CGeSi₁₄ (#156), under uniaxial strain of -0.8% in the [112̄0] direction by GFN1-xTB (tight binding) (remark: doubtful: this method may have relaxed the cell to another structure than the given one) -> mean atomic volume 21 A^3/atom
F₂HIn (#123), -2.4% (001) biaxial strain by PBEsol -> mean atomic volume 16 A^3/atom
KCdI3 (Pm-3m) by PET-OMat-S (machine-learned potential) -> mean atomic volume 43 A^3/atom
lanthanum lutetium oxide (LaLuO₃) (#156) by PBE (remark: doubtful) -> hole conductivity effective mass (directional harmonic mean) 2.201 m_e
CoIr (#166), under uniaxial strain of +1.6% in the [112̄0] direction by AM05 (remark: not the ground state) -> magnetic moment 0.7 Bohr magnetons per atom
BaBr₆Cs₄ (#167), +3.6% [112̄0] uniaxial strain, lateral dimensions fixed by PBE (remark: doubtful) -> hole conductivity effective mass (directional harmonic mean) 2.277 m_e
perovskite strontium cobaltite, -0.8% (001) biaxial strain by HSE06 -> computed energy gap 0.0 eV
AlMgO₄Sc (#160), external pressure of 4 GPa by PBE -> computed direct band gap 4.593 eV